Simulation summary

Q: What does DFT-r2SCAN give for Hf5MnCo4 in P4/mmm?
A: The log moment slope with log volume is 1.74 and the hydrostatic bulk modulus is 156 GPa.

Task: estimate the DFT-r2SCAN result for Cu4 Si4 Ti3 in Immm.
Answer: log moment slope with log volume 3.35 and hydrostatic bulk modulus 154 GPa

Q: What does DFT-r2SCAN give for Sc1 Ti3 Zn4 in P4/mmm?
A: The log moment slope with log volume is 1.57 and the hydrostatic bulk modulus is 103 GPa.

Q: What does DFT-r2SCAN give for Al2 Hf1 Ti1 in P4/mmm?
A: The log moment slope with log volume is 4.92 and the hydrostatic bulk modulus is 113 GPa.

Q: What does DFT-r2SCAN give for Ir1 Ta2 Ti1 in P4₂/mmc?
A: The log moment slope with log volume is 1.33 and the hydrostatic bulk modulus is 232 GPa.

Task: estimate the r²SCAN+U result for Ni1 O15 V9 in P-1.
Answer: log moment slope with log volume 0.22 and hydrostatic bulk modulus 225 GPa

Task: estimate the DFT-r2SCAN result for Ce3Rh2Si2 in Pbcm.
Answer: log moment slope with log volume 1.92 and hydrostatic bulk modulus 80.4 GPa

Task: estimate the r²SCAN+U result for Nb1 O6 Sr2 Ti1 in C2/m.
Answer: log moment slope with log volume 8.20 and hydrostatic bulk modulus 179 GPa

Task: estimate the DFT-r2SCAN result for Ag1 La2 in I4/mmm.
Answer: log moment slope with log volume 1.01 and hydrostatic bulk modulus 37.1 GPa

Task: estimate the DFT-r2SCAN result for Fe6 Ga1 La12 in Im-3.
Answer: log moment slope with log volume 0.74 and hydrostatic bulk modulus 35.3 GPa

Q: What does DFT-r2SCAN give for Fe5 Ni1 in Cmmm?
A: The log moment slope with log volume is 0.49 and the hydrostatic bulk modulus is 182 GPa.

Task: estimate the DFT-r2SCAN result for Co2 La4 Sr1 in P-1.
Answer: log moment slope with log volume 5.09 and hydrostatic bulk modulus 16.1 GPa

Q: What does DFT-r2SCAN give for N8 Ru3 Sr8 in C2/m?
A: The log moment slope with log volume is -0.01 and the hydrostatic bulk modulus is 66.9 GPa.

Q: What does DFT-r2SCAN give for Mg1 Ti4 Zn5 in P4/mmm?
A: The log moment slope with log volume is 0.79 and the hydrostatic bulk modulus is 101 GPa.

Task: estimate the DFT-r2SCAN result for Eu1 Ni2 P4 in Fddd.
Answer: log moment slope with log volume 0.05 and hydrostatic bulk modulus 116 GPa

Q: What does DFT-r2SCAN give for Co1 Rh2 Sn1 in I4/mmm?
A: The log moment slope with log volume is 0.82 and the hydrostatic bulk modulus is 195 GPa.

Task: estimate the DFT-r2SCAN result for Ag3 La4 Zn1 in Pmm2.
Answer: log moment slope with log volume 0.34 and hydrostatic bulk modulus 47.8 GPa

Task: estimate the DFT-r2SCAN result for As2 Mn1 Mo1 in Pmn2₁.
Answer: log moment slope with log volume 1.06 and hydrostatic bulk modulus 118 GPa

Task: estimate the DFT-r2SCAN result for Al1 Ca5 in C2/m.
Answer: log moment slope with log volume -2.38 and hydrostatic bulk modulus 19.9 GPa

Task: estimate the DFT-r2SCAN result for TiFeRuIr in F-43m.
Answer: log moment slope with log volume 0.36 and hydrostatic bulk modulus 240 GPa

Task: estimate the DFT-r2SCAN result for Ba5 Si2 Te1 in I4/mcm.
Answer: log moment slope with log volume -7.13 and hydrostatic bulk modulus 22.5 GPa

Q: What does DFT-r2SCAN give for Y2Co4Ge3P in P4mm?
A: The log moment slope with log volume is 2.85 and the hydrostatic bulk modulus is 140 GPa.

Q: What does DFT-r2SCAN give for B1 Ir1 Ni2 in Cmcm?
A: The log moment slope with log volume is 2.83 and the hydrostatic bulk modulus is 270 GPa.

Q: What does DFT-r2SCAN give for Ge4 La2 Mn1 Ni1 in Amm2?
A: The log moment slope with log volume is 0.69 and the hydrostatic bulk modulus is 84.0 GPa.